Computed values

formula; symmetry; system; functional; calculated energy band gap [eV]
Sc4Y5Mg (1 0 1); No. 123; 10.2 Å thick layer; DFT-HSE06; 0.00
Bi2GaHf6 (10-10); No. 189; 19.7 Å thick layer; DFT-PBEsol; 0.00
ScKSe2 (11-20); No. 166; 7.9 Å thick layer; DFT-HSE06; 2.80
BaMgGe; P213; (110) surface, 10.2 Å film; DFT-PBEsol; 0.28
Ru2RhCo3; P3m1; (11-20) surface, 7.9 Å film; DFT-r2SCAN; 0.00
Pt2Fe3; -; slab model of the (001) surface, ~9 Å slab cut parallel to the {100} planes of the cubic parent structure; vdW-DF-cx+SOC; 0.00
CuBa2O2F2; No. 139; -; DFT-r2SCAN; 0.00
Al3LaO6 (0 0 1); No. 15; 8.2 Å thick layer; DFT-PBEsol; 3.13